Computed values

rev-vdW-DF2 gives CHCOH adsorbed on Ir(100) (remark: this method missed its lab check) an adsorbate binding energy (negative = attractive) of -4.39 eV and a formation energy relative to CH4(g), H2O(g) and H2(g) of 1.11 eV.
RPBE//rev-vdW-DF2 predicts that atomic I on TaSi2(10-12), Si termination, precovered by 11.8 Si per nm² (cell cross-section 1.53 nm^2) (remark: the same calculation in rev-vdW-DF2 missed its lab check on clean surfaces) has an adsorbate binding energy (negative = attractive) of -2.28 eV.